When NiPtAl2 (Fm-3m) is calculated with PBEsol, the lowest optical phonon at the zone centre (negative if imaginary) is 120.8 cm⁻¹, the electron-phonon coupling constant λ is 0.565 and the electrons' mean free path at 300 K is 13.06 nm.